DFT results

crystal  system  method  remark  result
gaseous CoH(chd)⁻  quartet, anion of: (1,3-cyclohexadiene)hydridocobalt  ωB97X-D3(BJ)  a ground state's spin is unsure  energy of zero-point vibrations 3.430 eV
gaseous Ir(MeCp)(cod)  name: (1,5-cyclooctadiene)(methylcyclopentadienyl)iridium  ωB97X-D3(BJ)  -  energy of zero-point vibrations 8.119 eV
gaseous S2Cl2⁻  doublet, anion of: disulfur dichloride  ωB97X-D3(BJ)  -  energy of zero-point vibrations 0.093 eV
gaseous Zr(OEt)  name: ethoxozirconium  ωB97X-D3(BJ)  -  energy of zero-point vibrations 1.914 eV
gaseous SiMe2(SMe)⁺  singlet, cation of: (methanethiolato)dimethylsilicon  ωB97X-D3(BJ)  -  energy of zero-point vibrations 3.102 eV
gaseous Ru(CO)4(NH3)  name: amminetetracarbonylruthenium  ωB97X-D3(BJ)  -  energy of zero-point vibrations 1.967 eV
gaseous MoO2(OH)2  name: dihydroxodioxomolybdenum  ωB97X-D3(BJ)  -  energy of zero-point vibrations 0.910 eV; lowest harmonic wavenumber ν̃_min 211 1/cm; maximum harmonic vibrational wavenumber 3904 1/cm
gaseous GaF2I  name: difluoroiodogallium  ωB97X-D3(BJ)  -  energy of zero-point vibrations 0.135 eV
gaseous Cu(NH2)2  name: diamidocopper  ωB97X-D3(BJ)  -  energy of zero-point vibrations 1.364 eV; lowest harmonic wavenumber ν̃_min 123 1/cm; maximum harmonic vibrational wavenumber 3669 1/cm
gaseous NbF5(PH3)⁻  doublet, anion of: pentafluoro(phosphine)niobium  ωB97X-D3(BJ)  -  energy of zero-point vibrations 0.993 eV
gaseous PH2Ph⁺  doublet, cation of: phenylphosphine  ωB97X-D3(BJ)  -  energy of zero-point vibrations 2.981 eV
gaseous CuCl(thf)  name: chloro(tetrahydrofuran)copper  ωB97X-D3(BJ)  -  energy of zero-point vibrations 3.292 eV
gaseous GeMeF3⁻  doublet, anion of: trifluoro(methyl)germane  ωB97X-D3(BJ)  -  energy of zero-point vibrations 1.132 eV; lowest harmonic wavenumber ν̃_min 72 1/cm; maximum harmonic vibrational wavenumber 3159 1/cm
gaseous SbEtCl2⁺  doublet, cation of: dichloro(ethyl)antimony  ωB97X-D3(BJ)  -  energy of zero-point vibrations 1.835 eV
gaseous SbO2(OH)  name: hydroxodioxoantimony  ωB97X-D3(BJ)  -  energy of zero-point vibrations 0.514 eV; lowest harmonic wavenumber ν̃_min 179 1/cm; maximum harmonic vibrational wavenumber 3832 1/cm
gaseous BH  name: boron monohydride  ωB97X-D3(BJ)  -  energy of zero-point vibrations 0.147 eV; vibrational wavenumber in the harmonic approximation 2369 1/cm
gaseous Ba(OH)2  name: dihydroxobarium  ωB97X-D3(BJ)  -  energy of zero-point vibrations 0.654 eV; lowest harmonic wavenumber ν̃_min 76 1/cm; maximum harmonic vibrational wavenumber 3945 1/cm
gaseous BCl2(OEt)  name: dichloro(ethoxy)borane  ωB97X-D3(BJ)  -  energy of zero-point vibrations 2.147 eV
gaseous TaF2⁻  triplet, anion of: tantalum difluoride  ωB97X-D3(BJ)  a ground state's spin is unsure  energy of zero-point vibrations 0.084 eV
gaseous Mo(iPr)F5⁺  doublet, in loosely held pieces, cation of: pentafluoro(isopropyl)molybdenum  ωB97X-D3(BJ)  DFT may falsely share the charge between the ion's pieces  energy of zero-point vibrations 2.902 eV
gaseous Cu(N2)⁻  singlet, anion of: (dinitrogen)copper  ωB97X-D3(BJ)  -  energy of zero-point vibrations 0.159 eV
gaseous Rh(SiH3)(CO)2  name: dicarbonyl(silyl)rhodium  ωB97X-D3(BJ)  -  energy of zero-point vibrations 1.130 eV
gaseous CuH(acac)⁻  singlet, anion of: (acetylacetonato)hydridocopper  ωB97X-D3(BJ)  -  energy of zero-point vibrations 3.185 eV
gaseous SiHClBrI  name: bromochloroiodosilane  ωB97X-D3(BJ)  -  energy of zero-point vibrations 0.356 eV; lowest harmonic wavenumber ν̃_min 100 1/cm; maximum harmonic vibrational wavenumber 2322 1/cm
gaseous CuMe2⁻  singlet, anion of: dimethylcopper  ωB97X-D3(BJ)  -  energy of zero-point vibrations 1.832 eV
gaseous GeCl3(OEt)  name: trichloro(ethoxy)germane  ωB97X-D3(BJ)  -  energy of zero-point vibrations 2.061 eV
gaseous InMe2(NEt2)⁻  doublet, anion of: (diethylamido)dimethylindium  ωB97X-D3(BJ)  -  energy of zero-point vibrations 5.637 eV
gaseous Ru(dmae)⁻  quintet, anion of: (2-dimethylaminoethoxo)ruthenium  ωB97X-D3(BJ)  -  energy of zero-point vibrations 3.896 eV
gaseous ZrCl4(NHMe2)⁻  doublet, anion of: tetrachloro(dimethylamine)zirconium  ωB97X-D3(BJ)  -  energy of zero-point vibrations 2.726 eV
gaseous In(SH)3⁻  doublet, anion of: tris(sulfanyl)indium  ωB97X-D3(BJ)  -  energy of zero-point vibrations 0.710 eV; lowest harmonic wavenumber ν̃_min 65 1/cm; maximum harmonic vibrational wavenumber 2754 1/cm
gaseous ScCl3⁻  doublet, anion of: scandium trichloride  ωB97X-D3(BJ)  -  energy of zero-point vibrations 0.080 eV
gaseous SbH2(OiPr)⁻  doublet, anion of: dihydrido(isopropoxo)antimony  ωB97X-D3(BJ)  -  energy of zero-point vibrations 2.950 eV